At the r2SCAN level, BiCuF₆ (R3̄) shows a D_calc of 5.59 g/cc, an energy relative to competing phases of 31 meV/atom and an energy of cohesion of 3.54 eV atom⁻¹.
According to r2SCAN+U, K2NiPdF6 (P4/mmm) has a D_calc of 4.18 g/cc and an energy relative to competing phases of 5 meV/atom.
According to r2SCAN+U, Li₃Cr₂O₅ (C2) has a D_calc of 4.02 g/cc and an energy relative to competing phases of 32 meV/atom.
According to r2SCAN, MnInBi2 (I-42d) has a D_calc of 6.91 g/cc, an energy relative to competing phases of 171 meV/atom, an energy of cohesion of 2.44 eV atom⁻¹ and an electronic DOS g(EF) of 0.28 per eV per atom.
At the r2SCAN level, RbNi₃O₆ (C2/m) shows a D_calc of 4.30 g/cc, an energy relative to competing phases of -29 meV/atom and an energy of cohesion of 4.37 eV atom⁻¹.
According to r2SCAN, Be2GaBS5 (P1) has a D_calc of 2.93 g/cc, an energy relative to competing phases of 47 meV/atom and an energy of cohesion of 4.35 eV atom⁻¹.
At the r2SCAN+rVV10 level, Ba₂CuO₂(OH)₂ (C2/c) shows a D_calc of 5.59 g/cc, an energy relative to competing phases of 28 meV/atom, an energy of cohesion of 4.66 eV atom⁻¹ and an electronic DOS g(EF) of 0.08 per eV per atom.
Experiment gives B2O3 (Cmc21) a density of 3.11 g/cm³ (B2O3-II). Experiment gives B2O3 (phase not stated) a cohesive energy of 6.467 eV per atom (heats of formation). According to r2SCAN+rVV10, beta-B2O3 (Cmc21) has a D_calc of 3.13 g/cc, an energy relative to competing phases of -1864 meV/atom and an energy of cohesion of 6.81 eV atom⁻¹.
At the r2SCAN level, CsCuF₆ (R3̄) shows a D_calc of 3.94 g/cc, an energy relative to competing phases of 30 meV/atom and an energy of cohesion of 2.88 eV atom⁻¹.
At the PBE level, Mg₄N₂Te (Fd3̄m) shows a D_calc of 3.46 g/cc, an energy relative to competing phases of 134 meV/atom and an energy of cohesion of 3.35 eV atom⁻¹.
At the r2SCAN level, TcCo2RuP2 (Pmn21) shows a D_calc of 9.01 g/cc, an energy relative to competing phases of 1 meV/atom, an energy of cohesion of 5.31 eV atom⁻¹ and an electronic DOS g(EF) of 0.40 per eV per atom.
At the r2SCAN level, YbHgPb (P63/mmc) shows a D_calc of 11.97 g/cc, an energy relative to competing phases of 111 meV/atom, an energy of cohesion of 2.17 eV atom⁻¹ and an electronic DOS g(EF) of 0.74 per eV per atom.